Computed values

| compound | system | functional | remark | ¹⁷O NMR quadrupolar coupling parameter C_Q [MHz] |
|---|---|---|---|---|
| amorphous InGaZnO$_4$ generated with a cooling rate of 270 K/ps | O atom (bonded to 1 Ga and 3 Zn; 2.95 Å from the defect) at an O vacancy holding one H (charge +1; as H on metal; the missing O was bonded to 1 In, 1 Ga and 2 Zn; nearest metals Zn at 1.6 Å, In at 2.2 Å, Zn at 2.6 Å, Ga at 3.1 Å and In at 3.4 Å) | HSE06 on r2SCAN geometries | such values missed their lab check; a learned potential made the glass; includes a lasting rearrangement of the glass; the sign means little, as η is near 1 | -3.34 |